DFT results

Calculations on Zn4Sc5La (101) in P4/mmm (9.8 Å film) with DFT-HSE06 yield a density of states within about 0.2 eV of the Fermi level of 0.688 states/eV per atom.
Calculations on the point defect Se_P in B1 ScP (1 in 27) with r2SCAN+SOC yield a density of states within about 0.4 eV of the Fermi level of 0.117 states/eV per atom.
Calculations on La3GeN (100) in P4/mbm (3.5 Å film) with DFT-r2SCAN yield a work function of 2.6 eV.
With DFT-PBEsol, we obtain for Mo substituting for Nb in NbIr2Rh in P4/mmm (1 in 8) a substitution energy of 1.3 eV.
With DFT-HSE06, we obtain for the point defect Zn_Mg[0] (site 1 of 2) in Zn4Mg2SSe5 in P3m1 (48-atom cell) a computed widest gap near the Fermi level of 2.645 eV and a computed gap between filled and empty levels of 2.645 eV.
Calculations on Sn2Zn2Y (001) in Cmcm (8.6 Å film) with DFT-r2SCAN yield a work function of 4.0 eV.
With MACE-MPA-0 (machine-learned potential), we obtain for the point defect Bi_Zr (site 2 of 2) in Zr3Sc2CaN6 in P-1 (1 in 9) a substitution energy of 6.5 eV.
Calculations on a neutral S interstitial in Y2CS in R-3m (28-atom cell, from the pure elements) with optB88-vdW (remark: doubtful: it includes the strain energy of another functional's geometry) yield a formation energy of 1.3 eV.
With r2SCAN+rVV10, we obtain for Pd2Co (001) in I4/mmm (22.2 Å film) a density of states within about 0.2 eV of the Fermi level of 0.704 states/eV per atom, a spin polarisation near the Fermi level of -56.87 % and a largest spin moment on one atom of 2.265 μB.
Calculations on Ca2AgGa6Sn in P-4m2 with DFT-r2SCAN yield a density of states within about 0.4 eV of the Fermi level of 0.222 states/eV per atom.
With DFT-r2SCAN, we obtain for the (11-20) surface of TaCrB4 in P6/mmm (6.1 Å film) a magnetic moment of 0.2 μB/atom.
Calculations on Zr5Te4 (101) in I4/m (7.2 Å film) with DFT-r2SCAN yield a surface energy of 1.2 J/m2.